Crystal, Space group, System, Functional, Remark, Calculated E_gap [eV], lab value
Ti13Ni2, P-1, -, r2SCAN+rVV10, -, 0.00, -
Mn3Pd7(100), C2/m, 13.6 Å thick, PBEsol+DMFT, not the ground state, 0.00, -
HfRuSi, Pnma, "(010) surface, 8.1 Å film", HSEsol, -, 0.00, -
La4Zr3TiSi4, I-42m, -, TPSS, -, 0.00, -
CaAuZn3, Cmcm, "(110) surface, 20.5 Å film", vdW-DF3-opt2, -, 0.00, -
RuCoNi(100), C2/m, 10.5 Å thick, GGA-PBEsol, -, 0.00, -
Sc3Ga(311), Pm-3m, 7.8 Å thick, HSE12s, -, 0.00, -
KCoCl3(10-10), P63/mmc, 11.8 Å thick, GGA-PBEsol, -, 0.00, -
In2Ga2S5Se(100), C2, 18.6 Å thick, HSE, "doubtful: the cells may differ in a second way, such as a distortion that only some of them made, so their differences needn't come from the stated change", 1.94, -
Pb4AsI5, C2/m, -, TASK, -, 1.74, -
YRh4Ga2Al, R-3m, -, GGA-PBEsol, -, 0.00, -
CoPS, Pca21, -, HSE, -, 2.12, "CoPS (pyrite-type derivative, tetragonal): band gap = 0.4 eV (298 K)"